Simulation summary

Calculations on F on O's site in BaGeTeO6 [P312] with r2SCAN with HSE06 band edges (remark: further charges may be stable) yield an ε(+1/−1) − Ev of 3.76 eV and an Ec − ε(+1/−1) of 1.26 eV.

With HSE06 hybrid DFT, we obtain for GeSb [C2/m] a calculated band gap of the monolayer of 1.74 eV.

Calculations on a (001)-oriented surface of β-ZnP2 [P21/c] (ZnP termination above ZnP and P) with r2SCAN meta-GGA yield an isotropic surface stress f (tensile positive) of 2.3 N/m.

Calculations on a random alloy of Cd0.733Sr0.267CN2 [R-3m] with r2SCAN meta-GGA yield a mixing enthalpy ΔH_mix of 10.2 meV/atom, an enthalpic interaction parameter of 0.208 eV per shared site, a volumetric mass density of 4.29 g cm⁻³ and a (V − V_Vegard)/V_Vegard of -0.6 %.

With HSE06 hybrid DFT, we obtain for the (001) surface of ScNbCo2Bi2 [Pmn21] (ending in Co over NbBi, from the bulk band edges) a CBM depth below vacuum of 2.85 eV.

Calculations on a substitutional F impurity at the O site (F_O) in Ag2GaAlO4 [P-3m1] (2d site at (1/3, 2/3, 0.08)) with r2SCAN with HSE06 band edges yield an ε(+1/0) − Ev of 2.37 eV and a donor ionization energy (+1/0) of 0.06 eV.

With HSE06 hybrid DFT, we obtain for S on O's site next to S on O's site in monoclinic HfO2 [P21/c] (remark: S_O–S_O(+6) may not be converged; the host may rearrange around S_O–S_O(+6); a level of S_O–S_O may be missing) a metastable ε(+7/+6) − Ev of 0.08 eV, a metastable Ec − ε(+7/+6) of 5.61 eV, a metastable ε(+6/+5) − Ev of 1.81 eV and a metastable Ec − ε(+6/+5) of 3.88 eV.

With r2SCAN with HSE06 band edges, we obtain for N on O's site in quartz-type BAsO4 [P3121] (site 6c at 0.13 0.72 0.29) a PL FWHM (300 K, hole capture, initial charge -1) of 0.78 eV.

Calculations on a (100)-oriented surface of monticellite (CaMgSiO4) (Ca termination above 2 O) with r2SCAN meta-GGA yield a γ_surf of 1.18 J/m2.

Calculations on the (0001) surface of CaAgBi [P63mc] (ending in half a plane of Ca over Ag and, on the other side, ending in half a plane of Ca over Bi) with r2SCAN+rVV10 yield a mean E_surf of 0.95 J/m2 and a mean surface stress (fxx + fyy)/2 (tension positive) of 0.0 N/m.

Calculations on Ga on Si's site next to Ti on Si's site in 4H-SiC [P63mc] with r2SCAN meta-GGA yield an acceptor ionization energy (0/−1) of 0.07 eV.

With r2SCAN with HSE06 band edges, we obtain for a substitutional K impurity at the Ba site (K_Ba) in BaZn2(PO4)2 [P21/c] (remark: further charges may be stable) an acceptor ionization energy (0/−1) of 1.63 eV and an Ec − ε(0/−1) of 4.48 eV.

With r2SCAN meta-GGA, we obtain for the (112) surface of BaGa4 [I4/mmm] (ending in Ga over BaGa2) an isotropic surface stress f (tensile positive) of 1.7 N/m.

With r2SCAN meta-GGA, we obtain for a pair made of a substitutional Sc impurity at the Al site and a substitutional C impurity at the N site (Sc_Al–C_N) in AlN a binding energy (positive means attraction) for C_N^{•••} + Sc_Al^{×} ⇌ (C_N–Sc_Al)^{•••} of 0.89 eV, a binding energy (positive means attraction) for C_N^{×} + Sc_Al^{×} ⇌ (C_N–Sc_Al)^{×} of 0.43 eV and a binding energy (positive means attraction) for C_N′ + Sc_Al^{×} ⇌ (C_N–Sc_Al)′ of -0.04 eV.

With r2SCAN+rVV10, we obtain for K2RuOsP2 [P-4m2] an exfoliation energy (E_exf) of 14.4 meV Å⁻², an energy cost per atom of exfoliating a layer of 39 meV/atom, a Fermi-level DOS of the isolated layer of 0.26 per eV per atom, a work function W of the 2D sheet of 2.14 eV and a vertical distance between the top and bottom atoms of a layer of 5.68 Å.

Calculations on a substitutional F impurity at the Te site (F_Te) in Cs2Te2 [Pbam] with r2SCAN+rVV10 with HSE06 band edges yield an acceptor ionization energy (0/−1) of 0.79 eV and an Ec − ε(0/−1) of 1.04 eV.

Calculations on a neutral Ca-site vacancy (V_Ca) in CaCu2O4 [I41/a] (calcium chemical potential at its upper limit) with r2SCAN meta-GGA yield a formation energy E_f of 10.80 eV.

Calculations on a pair made of an interstitial Cu atom and a substitutional Ca impurity at the Al site (Cu_i–Ca_Al) in α-Al2O3 with PBE0 (remark: Ca_Al–Cu_i(+3) may not be converged) yield a binding energy (positive means attraction) for Ca_Al^{×} + Cu_i^{•••} ⇌ (Ca_Al–Cu_i)^{•••} of 0.66 eV.

Calculations on F on N's site next to Ge on Ga's site in wurtzite GaN [P63mc] with r2SCAN meta-GGA yield a lowest energy found at a separation of 3.23 Å relative to the nearest-neighbor pair (charge state +3) of -0.65 eV, a lowest energy found at a separation of 3.73 Å relative to the nearest-neighbor pair (charge state +3) of -0.77 eV, a lowest energy found at a separation of 3.74 Å relative to the nearest-neighbor pair (charge state +3) of -0.77 eV and a lowest energy found at a separation of 4.54 Å relative to the nearest-neighbor pair (charge state +3) of -0.87 eV.

With r2SCAN meta-GGA, we obtain for a (001)-oriented surface of Ba3NF3 [P21/m] (Ba termination above F) a vertical relaxation of surface barium (negative towards the centre of the slab) of -0.19 Å.

With r2SCAN meta-GGA, we obtain for interstitial As (As_i) diffusion in ZnSe (singly positive) (remark: this method missed its lab check) an activation energy for 3D migration of 0.70 eV.

With r2SCAN meta-GGA, we obtain for a pair made of a substitutional Zn impurity at the Ga site and a substitutional Ge impurity at the Ga site (Zn_Ga–Ge_Ga) in monoclinic Ga2O3 an ε(+2/+1) − Ev of -0.33 eV and an ε(+1/0) − Ev of 0.08 eV.

Calculations on a (100)-oriented surface of Nd2Ni2In [P4/mbm] (a half-occupied layer of In termination above Ni) with r2SCAN meta-GGA yield a work function of 3.68 eV.

With r2SCAN+rVV10 with HSE06 band edges, we obtain for Cl on S's site in BiPS4 [Ibca] (site 16f at 0.1 0.11 0.5, in the growth that favours it most) a formation energy (EF = Eg/2) of 0.17 eV.

Calculations on a random solid solution of TiNbGaC [P63/mmc] with r2SCAN meta-GGA yield an average volume per atom of 14.0 Å³ per atom.

With r2SCAN meta-GGA, we obtain for B and Fe on each other's sites in Fe5B2P [I4/mcm] (charge: 0) a site-exchange energy for two neighboring atoms of 3.44 eV.

With r2SCAN with HSE06 band edges, we obtain for a substitutional P impurity at the As site (P_As) in FeSi4As4 [P1] (Wyckoff position 1a at (0.76, 0.66, 0.57), chemical potentials most favourable to the defect) a defect formation energy at the valence band maximum (q = 0) of -0.10 eV.

Calculations on Gd diffusion via vacancies in Gd2Sn2O7 [Fd-3m] (ion charge: 3, path: the easiest) with r2SCAN on a learned potential's paths yield a migration energy ΔEm of 2.91 eV.

Calculations on a neutral La-site vacancy (V_La) in La3BiO3 [C2/m] (Wyckoff 4i, x = 0.13, y = 0, z = 0.9, lanthanum-rich growth) with r2SCAN meta-GGA yield an unrelaxed defect formation energy of 6.21 eV.

Calculations on the (011) surface of Ba4Fe3Se10 [P21/c] (ending in Ba over Se) with r2SCAN+rVV10 yield a calculated electronic band gap of the surface of 0.53 eV.

With r2SCAN+rVV10, we obtain for MgPTe3 [C2/m] a monolayer electron affinity of 4.28 eV, a vertical distance between the top and bottom atoms of a layer of 3.68 Å, a monolayer strain on release from the crystal of 0.0 %, a repeat distance per layer in the bulk of 7.28 Å and a shortest interatomic distance between layers of 4.25 Å.

Calculations on a hole trapped by its own lattice distortion in wolframite-type MgMoO4 with r2SCAN meta-GGA yield a trapping energy of 0.63 eV, a height of the level above the top of the valence band of 1.81 eV, a structural distortion energy ΔE_dist of 1.18 eV and a migration barrier of 0.19 eV.